According to HSE, As1 Bi2 O8 V1 (I-4, #82) has a calculated Eg^dir of 3.659 eV and an optical transition energy (median) of 7.612 eV.
At the TASK level, K1 O3 Ru1 (P21/m, #11) shows a magnetic moment per atom of 0.20 μB per atom.